Simulation summary

[PBEsol ΔSCF on r2SCAN+rVV10 geometries] amorphous Al2O3 with 7.2 OH per nm², surface O atom (bonded to 3 Al, and to Zn of the adsorbate; 2.7 Å below the adsorbate-free surface's top heavy atom; one of 2 alike) beside reacted ZnEt2 (split into C2H5Zn (on O) and C2H5 (on Al)), coverage 0.45 per nm² (remark: its lab check passed, but had no case like this; one small patch, and a learned potential made the glass; the surface is metastable, as it has a lower form; other products may be lower): O 1s XPS peak position on a binding-energy scale zeroed at the adsorbate-free surface's vacuum level and calibrated with one measured line = 536.00 eV, ΔBE(O 1s) vs. the substrate peak = -0.05 eV
[one-shot HSE06 on r2SCAN+rVV10 orbitals and geometries] M-phase (P21/c) HfO2 (-101) film with 8 layers of metal ions and vacuum on both sides, 3 HCl adsorbed on each surface per 35 Å² cell (remark: not checked against measurements): surface energy γ (mean of both faces, relative to the crystal and free HCl at 0 K) = -0.12 J m⁻², E − E_ref (ref.: bulk monoclinic P21/c with isolated HCl at 0 K) = -33.9 meV per cation, reaction energy per HCl taken up by the bare film (negative if exothermic) = -1.153 eV
[r2SCAN on r2SCAN+rVV10 geometries] adsorbate-free Si(100) with buckled Si-Si dimers in a p(2×2) arrangement, C atom (bonded to O and W; C-O 1.14 Å, C-W 2.10 Å; one of 2 alike) of intact adsorbed W(CO)6, surface coverage 0.85 nm⁻² (remark: at best metastable, as a reacted form is lower): Bader effective charge of carbon in the ground state = 0.93 e, range of initial-state C 1s core-level shifts among like atoms (max − min) = 0.07 eV
[HISS] GaN, V_N defect, total magnetization (μB): 0 for q = +1, 1 for q = 0 (remark: from an extrapolated curve; such values missed their lab check): relaxation energy in charge state 0, from the equilibrium geometry of charge state +1 = 0.81 eV, Huang–Rhys factor S for relaxation in charge state 0 from the geometry of charge state +1 = 27
[harmonic transition-state theory on optB88-vdW//rev-vdW-DF2] surface reaction CHCHCHCHC_ads → CHCHCCHC_ads + H_ads on single-crystal Co(0001) (remark: the same calculation in rev-vdW-DF2 missed its lab check on barriers): log10 of the forward rate constant in s⁻¹ at 200 °C = 7.5, log10 of the forward rate constant in s⁻¹ at 300 °C = 8.5, log10 of the forward rate constant in s⁻¹ at 400 °C = 9.2, log10 of the site-normalized backward rate constant in s⁻¹ at unit coverages, 300 °C = 8.7
[HSE06 ΔSCF on r2SCAN+rVV10 geometries] low-cristobalite SiO2 (101) facet terminated by single silanols at 4.9/nm², Si atom (bonded to 2 H, and to O of the surface) of intact adsorbed SiH2, surface coverage 0.61 nm⁻² (remark: not checked against measurements; at best metastable, as a reacted form is lower): Si 2p3/2 XPS peak shift in binding energy, referenced to Si with 2 bonded H neighbours in SiH2 vapour = -2.20 eV
[HSE06 on r2SCAN geometries] amorphous InGaZnO_x (In/Ga/Zn molar ratio 1/4/1), In atom (with a share of the trapped electrons; neighbours O at 2.13, 2.17, 2.20 and 2.63 Å; nearest metal In at 2.92 Å; 4.36 Å from the defect) at interstitial H (charge -1; as a hydroxyl; nearest metals Ga at 2.4 Å, Zn at 2.6 Å, In at 2.8 Å, In at 2.9 Å and Ga at 3.2 Å) (remark: such values missed their lab check, which had only other elements; a learned potential made the glass; metals trap two of the electrons, and in HSE06 such forms are almost never as stable as charge +1): ¹¹⁵In NMR quadrupolar coupling parameter C_Q = -288 MHz, ηQ = 0.56
[DFT-PBEsol] (320) cubic Cu surface (Fm-3m), miscut from (110), without reconstruction (remark: not checked against measurements): surface energy γ = 1.97 J m⁻² [observed: Cu (Fm-3m): mean surface energy 1.78 J/m²]